Calculated properties

Compound; Space group; Method; Remark; ΔE_f [eV per atom]; experiment
PdCd3; Pm-3m; GGA-PBE; doubtful: it includes the strain energy of another functional's geometry; -0.20; -
Na3BS3; C2/c; r2SCAN meta-GGA; -; -1.15; -
cubic Ti₃Zn₃N; Fd3̄m, #227; MACE-MPA-0 (machine-learned potential); -; -0.74; -
BaSrTiSnO6; I-4; SevenNet-l3i5+D3(BJ) (machine-learned potential); -; -2.77; -
monoclinic ordered Ga₀.₅Al₁.₅O₃; Pm, #6; GGA-PBEsol; -; -2.72; -
tetragonal ordered SrHf₀.₅Ti₀.₅O₃; I4/m, #87; RPBE; doubtful: it includes the strain energy of another functional's geometry; -3.06; -
cubic Mg₃As₂; Pn3̄m, #224; PET-OMat-S (machine-learned potential); -; -0.45; Mg3As2 (cubic, Ia-3): formation enthalpy -421 kJ/mol
MnGe; P213; GGA-PBEsol; doubtful: it includes the strain energy of another functional's geometry; -0.14; -